Simulation summary

Ca$_{8}$RhZn$_{2}$ (space group C2/m, #12); r2SCAN meta-GGA; elastic stiffness C46 2.6 GPa
GdCo$_{9}$Si$_{2}$ (space group I4$_{1}$/amd, #141); r2SCAN meta-GGA; elastic stiffness C11 304 GPa; elastic stiffness C12 127 GPa; elastic stiffness C13 109 GPa; elastic stiffness C33 186 GPa; elastic stiffness C44 51.6 GPa; elastic stiffness C66 70.2 GPa
Ca$_{2}$Ni$_{3}$RhGe$_{4}$ (space group P$\bar{4}$m2, #115); r2SCAN meta-GGA; elastic stiffness C11 174 GPa; elastic stiffness C12 64.3 GPa; elastic stiffness C13 93.8 GPa; elastic stiffness C33 173 GPa; elastic stiffness C44 64.2 GPa; elastic stiffness C66 52.4 GPa
LiYMo2O8 (space group P-1); r2SCAN meta-GGA; elastic stiffness C44 20.7 GPa; elastic stiffness C55 19.2 GPa; elastic stiffness C66 31.6 GPa; elastic stiffness C14 -7.7 GPa; elastic stiffness C15 -1.4 GPa; elastic stiffness C16 -0.4 GPa
Zr$_{2}$IrPd (space group P2$_{1}$/m, #11); r2SCAN meta-GGA; elastic stiffness C44 75.5 GPa; elastic stiffness C55 27.6 GPa; elastic stiffness C66 58.6 GPa; elastic stiffness C15 24.7 GPa; elastic stiffness C25 5.9 GPa; elastic stiffness C35 -4.4 GPa
C13H14Co (space group Pc); r²SCAN+rVV10; elastic stiffness C46 2.9 GPa
LaMn$_{10}$Si$_{2}$ (space group C2, #5); r2SCAN meta-GGA; elastic stiffness C44 49.1 GPa; elastic stiffness C55 83.2 GPa; elastic stiffness C66 58.4 GPa; elastic stiffness C15 -0.7 GPa; elastic stiffness C25 -2.1 GPa; elastic stiffness C35 -0.9 GPa
C$_{21}$H$_{18}$O$_{7}$ (space group P1, #1); r²SCAN+rVV10; elastic stiffness C44 7.7 GPa; elastic stiffness C55 5.9 GPa; elastic stiffness C66 4.2 GPa; elastic stiffness C14 0.3 GPa; elastic stiffness C15 -0.3 GPa; elastic stiffness C16 -1.1 GPa